{"formula": "GeO₄Zn₂", "sg": "#148", "case": "Sb_Ge defect, sublattice concentration 1/6", "xc": "OFR2", "remark": "doubtful: it includes the strain energy of another functional's geometry", "substitution energy [eV]": 2.47}
{"formula": "SbSe₂", "case": "Sn_Sb defect in a sheet, sublattice concentration 1/12", "xc": "HSE06", "remark": "doubtful: the step to a band edge, which was taken from another method's bands, may not hold here", "electron work function [eV]": 5.49}